Within HSE06 (partly with r2SCAN force constants) + T-matrix and Boltzmann transport, an interstitial Zn atom in rock salt MgO (N_defect = 1E+20 cm-3, zero defect charge) (remark: the same calculation in r2SCAN missed its lab check) is found to have a mean phonon-defect scattering rate (2 THz) of 8.7 ns⁻¹, a mean phonon-defect scattering rate (3 THz) of 420 ns⁻¹, a mean phonon-defect scattering rate (4 THz) of 180 ns⁻¹, a mean phonon-defect scattering rate (6 THz) of 300 ns⁻¹, a mean phonon-defect scattering rate (8 THz) of 290 ns⁻¹ and a mean phonon-defect scattering rate (12 THz) of 310 ns⁻¹.
Cr substituting for In in zinc blende InAs [F4̄3m, no. 216] (defect conc. 1E20/cm3, q = +1, 2 unpaired e⁻, excl. free-carrier scattering) was studied in HSE06 (partly with r2SCAN force constants) + T-matrix and Boltzmann transport (remark: the same calculation in r2SCAN missed its lab check on dopants that give free carriers; the defect's scattering is probably a little low; leaves out scattering by the defect's spin or reorientation), where its mean phonon-defect scattering rate (0.5 THz) equals 0.12 ns⁻¹, its mean phonon-defect scattering rate (1 THz) equals 3.4 ns⁻¹, its mean phonon-defect scattering rate (1.5 THz) equals 26 ns⁻¹ and its mean phonon-defect scattering rate (2 THz) equals 66 ns⁻¹.
Within HSE06 (partly with r2SCAN force constants) + T-matrix and Boltzmann transport, B substituting for N in wurtzite GaN (defect charge -1, spin moment 1 μB, 1×10²⁰ defects per cm³, phonon-electron scattering not included) (remark: the same calculation in r2SCAN missed its lab check on dopants that give free carriers; the defect's scattering is probably a little low; leaves out scattering by the defect's spin or reorientation; the change in the bonds probably reaches beyond the atoms calculated; from a small supercell, whose images affect the defect strongly) is found to have a mean phonon-defect scattering rate (1 THz) of 0.59 ns⁻¹, a mean phonon-defect scattering rate (1.5 THz) of 3.4 ns⁻¹, a mean phonon-defect scattering rate (2 THz) of 13 ns⁻¹, a mean phonon-defect scattering rate (3 THz) of 92 ns⁻¹, a mean phonon-defect scattering rate (4 THz) of 83 ns⁻¹ and a mean phonon-defect scattering rate (6 THz) of 46 ns⁻¹.
Within HSE06 (partly with r2SCAN force constants) + T-matrix and Boltzmann transport, Ni substituting for Al in wurtzite AlN [P6₃mc, no. 186] (defect charge -2, spin moment 1 μB, 1×10²⁰ defects per cm³, phonon-electron scattering not included) (remark: the same calculation in r2SCAN missed its lab check on dopants that give free carriers; the defect's scattering is probably a little low; leaves out scattering by the defect's spin or reorientation; rough, as an atom is too loosely held to be harmonic) is found to have a mean phonon-defect scattering rate (2 THz) of 3.7 ns⁻¹, a mean phonon-defect scattering rate (3 THz) of 6.0 ns⁻¹, a mean phonon-defect scattering rate (4 THz) of 50 ns⁻¹, a mean phonon-defect scattering rate (6 THz) of 86 ns⁻¹, a mean phonon-defect scattering rate (8 THz) of 130 ns⁻¹ and a mean phonon-defect scattering rate (12 THz) of 150 ns⁻¹.
Within HSE06 (partly with r2SCAN force constants) + T-matrix and Boltzmann transport, Si substituting for In in wurtzite InN (charge state +1, free-carrier scattering neglected, defect concentration 1 × 10²⁰ cm⁻³) (remark: the same calculation in r2SCAN missed its lab check on dopants that give free carriers; the defect's scattering is probably a little low) is found to have a mean phonon-defect scattering rate (0.5 THz) of 0.019 ns⁻¹, a mean phonon-defect scattering rate (1 THz) of 0.31 ns⁻¹, a mean phonon-defect scattering rate (1.5 THz) of 1.6 ns⁻¹, a mean phonon-defect scattering rate (2 THz) of 5.0 ns⁻¹, a mean phonon-defect scattering rate (3 THz) of 35 ns⁻¹ and a mean phonon-defect scattering rate (4 THz) of 59 ns⁻¹.
Rh on Si's site in diamond cubic Si [Fd-3m] (neutral, 1 unpaired electron, 1e20 defects/cm³) was studied in r2SCAN + T-matrix and Boltzmann transport (remark: this method missed its lab check; leaves out scattering by the defect's spin or reorientation; rough, as its electronic state depends on the k-points), where its mean phonon-defect scattering rate (1 THz) equals 3.2 ns⁻¹, its mean phonon-defect scattering rate (1.5 THz) equals 68 ns⁻¹, its mean phonon-defect scattering rate (2 THz) equals 500 ns⁻¹, its mean phonon-defect scattering rate (3 THz) equals 200 ns⁻¹, its mean phonon-defect scattering rate (4 THz) equals 130 ns⁻¹ and its mean phonon-defect scattering rate (6 THz) equals 110 ns⁻¹.
Mn on Zn's site in ZnInGaO4 [R3m] (ordered model, charge +3, 2 unpaired electrons, no free-carrier scattering, 1e20 defects/cm³) was studied in HSE06 (partly with r2SCAN force constants) + T-matrix and Boltzmann transport (remark: the same calculation in r2SCAN missed its lab check on dopants that give free carriers; the defect's scattering is probably a little low; leaves out scattering by the defect's spin or reorientation; the real, disordered material conducts heat much less well), where its mean phonon-defect scattering rate (0.5 THz) equals 0.17 ns⁻¹, its mean phonon-defect scattering rate (1 THz) equals 4.5 ns⁻¹, its mean phonon-defect scattering rate (1.5 THz) equals 53 ns⁻¹, its mean phonon-defect scattering rate (2 THz) equals 170 ns⁻¹, its mean phonon-defect scattering rate (3 THz) equals 89 ns⁻¹ and its mean phonon-defect scattering rate (4 THz) equals 130 ns⁻¹.
Within r2SCAN + T-matrix and Boltzmann transport, La substituting for B in zinc blende BN (charge state +2, free-carrier scattering neglected, defect concentration 1 × 10²⁰ cm⁻³) (remark: this method missed its lab check on dopants that give free carriers; the defect's scattering is probably a little low) is found to have a mean phonon-defect scattering rate (3 THz) of 6.5 ns⁻¹, a mean phonon-defect scattering rate (4 THz) of 99 ns⁻¹, a mean phonon-defect scattering rate (6 THz) of 450 ns⁻¹, a mean phonon-defect scattering rate (8 THz) of 91 ns⁻¹, a mean phonon-defect scattering rate (12 THz) of 91 ns⁻¹ and a mean phonon-defect scattering rate (16 THz) of 150 ns⁻¹.
Cd substituting for Si in beta-Si₃N₄ [P6₃/m, no. 176] (charge state -2, free-carrier scattering neglected, defect concentration 1 × 10²⁰ cm⁻³) was studied in HSE06 (partly with r2SCAN force constants) + T-matrix and Boltzmann transport (remark: the same calculation in r2SCAN missed its lab check on dopants that give free carriers; the defect's scattering is probably a little low; this method makes the pure crystal's conductivity far too high), where its mean phonon-defect scattering rate (2 THz) equals 15 ns⁻¹, its mean phonon-defect scattering rate (3 THz) equals 330 ns⁻¹, its mean phonon-defect scattering rate (4 THz) equals 310 ns⁻¹, its mean phonon-defect scattering rate (6 THz) equals 220 ns⁻¹, its mean phonon-defect scattering rate (8 THz) equals 190 ns⁻¹ and its mean phonon-defect scattering rate (12 THz) equals 160 ns⁻¹.
An interstitial N atom in beta-Ga₂O₃ [C2/m, no. 12] (uncharged, spin moment 1 μB per defect, 1e20 defects per cm³) was studied in PBEsol (partly with r2SCAN force constants) + T-matrix and Boltzmann transport (remark: the same calculation in r2SCAN missed its lab check; leaves out scattering by the defect's spin or reorientation; the longest shear waves are probably too slow), where its mean phonon-defect scattering rate (1 THz) equals 0.29 ns⁻¹.